{"compound": "IGZO (InGaZnO4)", "space_group": "P2/m, No. 10", "system": "(v(Ga)–W(In)) defect complex, Ga and Zn ordered in rows, charge +2, spin 1, on the In site with 6 O at a mean 2.19 Å, about C1 symmetry, nucleus: W with 7 O at 1.79 to 2.44 Å, part of the defect, 4.5 Å from the atom with the most spin", "method": "PBEsol on HSE06 geometries", "net spin on the atom (in its Voronoi cell) [electrons]": -0.001}
{"compound": "HfAu3", "space_group": "Pmmn, No. 59", "system": "DFT-r2SCAN optimised structure, a0 < c0 < b0", "method": "PBEsol + Boltzmann transport with a constant mean free path", "remark": "the same calculation in r2SCAN missed its lab check; so anisotropic that a polycrystal's value can lie far from the mean", "apparent carrier density from the size of the mean Hall coefficient at 295 K [×10²² cm⁻³]": 46.7, "Hall mobility at 295 K per nm of mean free path [cm²/(V s)]": 0.0940}